Calculated properties

Compound & Symmetry & Case & Method & Specific surface energy [J/m^2] \\
\hline
CeGa2 & P6/mmm & (10-11) surface, ending in Ga over Ce & r2SCAN meta-GGA & 1.03 \\
W2MnB2 & P4/mbm & (100) surface, ending in half a plane of Mn over B & r2SCAN meta-GGA & 3.27 \\
alpha-tungsten(VI) oxide (100) surface & P4/ncc, #130 & terminated by half a layer of WO, with O beneath & r2SCAN meta-GGA & 0.61 \\
RuNbP (210) surface & Pnma, #62 & P-terminated, with Nb beneath & r2SCAN meta-GGA & 2.14 \\